Computed values

According to r2SCAN+rVV10, GeH4 on amorphous Al2O3 with 7.2 OH/nm² (non-dissociative adsorption, θ = 0.90 nm⁻²) (remark: one small patch, and a learned potential made the glass; the surface is metastable, as it has a lower form) has a shortest nonbonded distance from Ge of the adsorbed species to O of the substrate surface of 3.10 Å and a largest Ge-H bond length change upon adsorption of 0.017 Å.